Within DFT (r2SCAN), the (10-10) face of Ga5InP3As3 [P31m] (18.1 Å thick) (remark: doubtful: it includes the strain energy of another functional's geometry) is found to have a γ_surf of 0.62 J m-2.